When a 2D sheet of YFeF6 (#12) (N = 2 layers) is calculated with r2SCAN+rVV10, the ionization energy is 9.01 eV.
We ran DFT-r2SCAN on Ir3CuZn4(100) surface (#139) (slab thickness = 4.2 Å) and found that its electron work function is 4.67 eV.
We ran SevenNet-0 (machine-learned potential) on InGa2P2Sb (Imm2) (remark: without LO-TO splitting) and found that its highest Γ-point phonon frequency is 308 1/cm.
We ran DFT-PBEsol on Ti4Ir3(001) surface (#2) (slab thickness = 11.7 Å) and found that its electron work function is 4.14 eV.